Crystal & System & Functional & Remark & Result \\
\hline
amorphous SiO2 with 4.1 OH per nm² & C atom (in a molecule with no bond to the surface; bonded to 2 O and C) of intact adsorbed CF3COOH, coverage 0.69 per nm² & HSE06 ΔSCF on r2SCAN+rVV10 geometries & its lab check passed, but had no case like this; one small patch, and a learned potential made the glass; the surface is metastable, as it has a lower form & C 1s binding energy (referenced to the vacuum level of the adsorbate-free surface, calibrated to one measured line) 295.99 eV \\
bare Ru(0001) slab & C atom (bonded to 2 F and C, and to Ru of the surface; C-F 1.35 to 1.36 Å, C-C 1.44 Å, C-surface Ru 2.07 Å) of intact adsorbed hexafluorobutadiene, 0.99 nm⁻² coverage & r2SCAN ΔSCF on r2SCAN+rVV10 geometries & its lab check passed, but had no case like this & C 1s core-level binding energy relative to EF (calibrated against one experimental peak) 287.82 eV \\
Mo(110) with half a monolayer of O adsorbed at three-fold hollows in a (2×1) pattern & C atom (bonded to 2 H, C and Al; C-C 1.53 Å, C-Al 2.03 Å) of intact adsorbed AlEt3, 0.89 nm⁻² coverage & r2SCAN ΔSCF on r2SCAN+rVV10 geometries & its lab check passed, but had no case like this; at best metastable, as a reacted form is lower & C 1s core-level binding energy relative to EF (calibrated against one experimental peak) 283.00 eV \\
clean monoclinic HfO₂(001) surface & C atom (in C3H9Si; bonded to 3 H and Si; one of 3 alike) of reacted SiMe3Cl (split into C3H9Si (on O) and Cl (on Hf)), 0.95 nm⁻² coverage & r2SCAN ΔSCF on r2SCAN+rVV10 geometries & its lab check passed, but had no case like this; the surface is metastable, as it has a lower form; other products may be lower & C 1s binding energy (referenced to the vacuum level of the adsorbate-free surface, calibrated to one measured line) 289.33 eV \\
clean Si(100)-p(2×2) surface with asymmetric dimers & C atom (bonded to H and 2 C, and to Si of the surface) of intact adsorbed RuCp2, 0.85 nm⁻² coverage & HSE06 ΔSCF on r2SCAN+rVV10 geometries & its lab check passed, but had no case like this; partly dissociated, with a bond stretched by over 18% & C 1s binding energy (referenced to the vacuum level of the adsorbate-free surface, calibrated to one measured line) 289.24 eV \\
amorphous Al₂O₃ with 7.2 OH groups/nm² & C atom (bonded to 2 H, C and Ga; one of 3 alike) of intact adsorbed GaEt3, 0.90 nm⁻² coverage & r2SCAN ΔSCF on r2SCAN+rVV10 geometries & its lab check passed, but had no case like this; one small patch, and a learned potential made the glass; the surface is metastable, as it has a lower form & C 1s binding energy (referenced to the vacuum level of the adsorbate-free surface, calibrated to one measured line) 288.33 eV \\